Simulation summary

1. LaYAgZn in F-43m, (110) surface, 12.9 Å film: PBEsol calculated band gap 0.00 eV